An In atom (bonded to 5 O; 3.87 Å from the defect) at an O vacancy holding one H (charge +1; as H on metal; the missing O was bonded to 1 In, 2 Ga and 1 Zn; nearest metals Ga at 1.8 Å, Zn at 2.1 Å, In at 2.3 Å, Ga at 2.3 Å and Ga at 3.4 Å) in amorphous InGaZnO4 (a-InGaZnO4) was studied in HSE06 on r2SCAN geometries (remark: such values missed their lab check, which had only other elements; a learned potential made the glass), where its ¹¹⁵In NMR quadrupolar coupling parameter C_Q equals -284 MHz.